Calculated properties

Crystal  Symmetry  System  Functional  Remark  Result
CaGe2O5  P-1  C substituting for O (site 1 of 5), 1 in 20  r2SCAN meta-GGA  -  net magnetic moment of the simulation cell (spin only) 2 μ_B; largest single-site spin moment (m_max) 1.141 μ_B
InGaAl₅P₇  R3m, no. 160  neutral Vac_Al defect (site 2 of 5), cell size N_atoms = 42  r2SCAN+D3(BJ)-ATM  doubtful  net magnetic moment of the simulation cell (spin only) 1 μ_B; largest single-site spin moment (m_max) 0.111 μ_B
RaBiO₂I  C2/c, no. 15  N_O defect, substitution level 1/12  r2SCAN meta-GGA  -  net magnetic moment of the simulation cell (spin only) 1 μ_B; largest single-site spin moment (m_max) 0.743 μ_B
MoO₃  Pnna, no. 52  N_O defect (next to 1 Mo), substitution level 1/24  r2SCAN meta-GGA  -  net magnetic moment of the simulation cell (spin only) 1 μ_B; largest single-site spin moment (m_max) 0.566 μ_B
Cs₂NiCl₅  I4mm, no. 107  neutral Vac_Cl defect (site 1 of 2), cell size N_atoms = 32  N12  -  net magnetic moment of the simulation cell (spin only) 2.938 μ_B; largest single-site spin moment (m_max) 0.669 μ_B
La₆UO₁₂  R3̄, no. 148  neutral Vac_La defect, cell size N_atoms = 38  r2SCAN meta-GGA  -  net magnetic moment of the simulation cell (spin only) 3 μ_B; largest single-site spin moment (m_max) 0.746 μ_B
TiCl₃  C2/c, no. 15  neutral Vac_Cl defect (site 3 of 3), cell size N_atoms = 32  r2SCAN+D3(BJ)  -  net magnetic moment of the simulation cell (spin only) 9 μ_B; largest single-site spin moment (m_max) 1.177 μ_B
NaGaTe₂  I4̄2d, no. 122  Bi_Te defect, substitution level 1/16  DFT-LDA  -  net magnetic moment of the simulation cell (spin only) 0.994 μ_B; largest single-site spin moment (m_max) 0.654 μ_B
GaAl₂P₃  P3m1, no. 156  neutral Vac_Ga defect (site 2 of 2), cell size N_atoms = 48  DFT (PBEsol)  doubtful: the moment doesn't fit the electron count, so bands are partly filled on this k-mesh  net magnetic moment of the simulation cell (spin only) 1.218 μ_B; largest single-site spin moment (m_max) 0.263 μ_B
HfAsO₄F  C2/m, no. 12  neutral Asᵢ defect, cell size N_atoms = 28  DFT (PBEsol)  -  net magnetic moment of the simulation cell (spin only) 1 μ_B; largest single-site spin moment (m_max) 0.190 μ_B
RbMgH₂F  P4/mmm, no. 123  neutral Vac_Mg defect, cell size N_atoms = 40  DFT (PBEsol)  doubtful: the moment doesn't fit the electron count, so bands are partly filled on this k-mesh  net magnetic moment of the simulation cell (spin only) 1.556 μ_B; largest single-site spin moment (m_max) 0.151 μ_B
BaGa2O4  Cc  Sn substituting for Ga (site 1 of 2), 1 in 8  r2SCAN-L  -  net magnetic moment of the simulation cell (spin only) 1 μ_B; largest single-site spin moment (m_max) 0.274 μ_B
CdZn₂SSe₂  I4̄m2, no. 119  neutral Hᵢ defect, cell size N_atoms = 30  PBEsol+D3  -  net magnetic moment of the simulation cell (spin only) 0.926 μ_B; largest single-site spin moment (m_max) 0.293 μ_B
SnSi₆C₇  R3, no. 146  neutral Cᵢ defect, cell size N_atoms = 28  DFT (PBEsol)  -  net magnetic moment of the simulation cell (spin only) 1.917 μ_B; largest single-site spin moment (m_max) 0.266 μ_B
RbCu₂VS₄  Ama2, no. 40  P_S defect (next to 2 Cu and 1 V), substitution level 1/16  DFT (PBEsol)  -  net magnetic moment of the simulation cell (spin only) 0.980 μ_B
Ga3N2As  P63mc  neutral Ga vacancy (next to 3 N), 48-atom cell  HSE06 hybrid DFT  doubtful  net magnetic moment of the simulation cell (spin only) 0.500 μ_B; largest single-site spin moment (m_max) 0.083 μ_B
Mn6Co6WGe5  P-62m  middle pair  HISS  doubtful: the cell, or its vacuum, may be too small for this result  net magnetic moment of the simulation cell (spin only) 50.91 μ_B
kesterite Cu2ZnGeS4  I-4  Ni substituting for Ge, 1 in 5  DFT (PBEsol)  -  net magnetic moment of the simulation cell (spin only) 2 μ_B; largest single-site spin moment (m_max) 0.921 μ_B
zinc-blende MgSe  F4̄3m, no. 216  Mo_Mg defect, substitution level 1/27  AM05  -  net magnetic moment of the simulation cell (spin only) 4.002 μ_B; largest single-site spin moment (m_max) 3.026 μ_B
4H-SiC  P6₃mc, no. 186  Ag_Si defect (site 1 of 2), x_Ag = 6.25%  PBEsol+D3  doubtful  net magnetic moment of the simulation cell (spin only) 1.048 μ_B
CuSiO3  Pmma  As substituting for Cu, 1 in 6  r2SCAN+rVV10  not the ground state  net magnetic moment of the simulation cell (spin only) 4 μ_B; largest single-site spin moment (m_max) 0.697 μ_B
NaLa2RuO6  P21/c  Sr substituting for La, 1 in 8  r2SCAN meta-GGA  not the ground state  net magnetic moment of the simulation cell (spin only) 11 μ_B; largest single-site spin moment (m_max) 1.642 μ_B
theta-Al₂O₃  C2/m, no. 12  H_O defect (site 1 of 3), x_H = 8.33%  DFT-LDA  -  net magnetic moment of the simulation cell (spin only) 1 μ_B; largest single-site spin moment (m_max) 0.162 μ_B
Al₇As₅Sb₂  R3m, no. 160  neutral Vac_As defect (site 3 of 5), cell size N_atoms = 42  DFT (PBEsol)  -  net magnetic moment of the simulation cell (spin only) 0.957 μ_B; largest single-site spin moment (m_max) 0.058 μ_B
ordered Mg₀.₅Zn₀.₅Al₂O₄  R3m, no. 160  neutral Vac_Mg defect, cell size N_atoms = 56  DFT (PBEsol)  -  net magnetic moment of the simulation cell (spin only) 2 μ_B; largest single-site spin moment (m_max) 0.275 μ_B
Li₂SiTeO₆  R3, no. 146  Ta_Te defect, substitution level 1/7  DFT-LDA  -  net magnetic moment of the simulation cell (spin only) 0.999 μ_B; largest single-site spin moment (m_max) 0.116 μ_B
Be₂Hg₅Te₇  Cm, no. 8  neutral Vac_Hg defect (site 4 of 5), cell size N_atoms = 42  r2SCAN meta-GGA  doubtful: the moment doesn't fit the electron count, so bands are partly filled on this k-mesh  net magnetic moment of the simulation cell (spin only) 0.664 μ_B; largest single-site spin moment (m_max) 0.058 μ_B
orthorhombic LaScO3  Pnma  Cd substituting for Sc, 1 in 8  rMS-RPBEl  -  net magnetic moment of the simulation cell (spin only) 1 μ_B; largest single-site spin moment (m_max) 0.150 μ_B
BeZn₄S₃Te₂  R3m, no. 160  Ag_Zn defect (site 3 of 4), x_Ag = 6.25%  DFT (PBEsol)  doubtful: the moment doesn't fit the electron count, so bands are partly filled on this k-mesh  net magnetic moment of the simulation cell (spin only) 0.556 μ_B; largest single-site spin moment (m_max) 0.076 μ_B
ScBi₂InO₆  R3, no. 146  Pb_Bi defect (site 2 of 2), substitution level 1/8  DFT (PBEsol)  -  net magnetic moment of the simulation cell (spin only) 1 μ_B; largest single-site spin moment (m_max) 0.165 μ_B
InGaPAs  R3m  neutral As vacancy (site 2 of 4), 48-atom cell  TM  doubtful: the moment doesn't fit the electron count, so bands are partly filled on this k-mesh  net magnetic moment of the simulation cell (spin only) 0.750 μ_B; largest single-site spin moment (m_max) 0.083 μ_B
ZnWO4  P2/c  Re substituting for W, 1 in 4  r2SCAN+D3(BJ)-ATM  -  net magnetic moment of the simulation cell (spin only) 1 μ_B